DFT results

formula & symmetry & theory & remark & surface energy [J/m^2] \\
\hline
Lu$_2$MgTe$_4$ (10-1) & P2/m, #10 & r2SCAN+rVV10 & - & 0.5 \\
La$_2$Cu$_9$In$_3$ (001) & Pnnm, #58 & DFT-r2SCAN & - & 1.1 \\
Sb$_4$S$_3$ (11-26) & R-3m, #166 & r2SCAN+D4 & perhaps lowered by a distortion & 0.4 \\
Ba$_4$SrZr$_5$O$_{15}$ (01-12) & R-3m, #166 & DFT-r2SCAN & - & 1.3 \\